Computed values

| formula | space group | case | theory | remark | isotropic ⁸⁹Y hyperfine coupling a [MHz] | axial ⁸⁹Y hyperfine coupling b (A∥ = a + 2b) [MHz] |
|---|---|---|---|---|---|---|
| alpha-alumina | R-3c, #167 | defect pair of an yttrium substitutional on aluminum and interstitial oxygen, charge +1, spin 1/2, about C1 symmetry, nucleus: Y with 10 O at 2.02 to 3.05 Å, part of the defect, 2.45 Å from the atom with the most spin | r2SCAN on HSE06 geometries | the isotropic part lacks core polarization | 4.42 | 0.29 |
| hafnium oxide | Pca2<sub>1</sub>, #29 | defect pair of an yttrium substitutional on hafnium and a zirconium substitutional on hafnium, charge 0, spin 1/2, about C1 symmetry, nucleus: Y with 7 O at 2.15 to 2.43 Å, part of the defect, 4.67 Å from the atom with the most spin | PBEsol on HSE06 geometries | the electron may be partly the host's own; the isotropic part lacks core polarization | -1.15 | -1.66 |
| bixbyite yttrium oxide | - | manganese substitutional on yttrium, charge +1, spin 3/2, on the Y site with 6 O at a mean 2.28 Å, about S6 symmetry, nucleus: Y with 6 O at 2.24 to 2.37 Å, 3.44 Å from the atom with the most spin, mean of 6 alike | r2SCAN on HSE06 geometries | hardly checked against measurements for such a metal; the isotropic part lacks core polarization | -2.25 | -0.26 |
| ordered Hf<sub>0.5</sub>Zr<sub>0.5</sub>O<sub>2</sub> | Pc, #7 | defect pair of a scandium substitutional on hafnium and an yttrium substitutional on hafnium, polar orthorhombic phase, Hf and Zr in alternate (001) planes, charge -1, spin 1/2, about C1 symmetry, nucleus: Y with 7 O at 2.16 to 2.43 Å, part of the defect, 2.43 Å from the atom with the most spin | HSE06 hybrid DFT | this charge is never the stable one; the isotropic part lacks core polarization | -3.37 | -1.96 |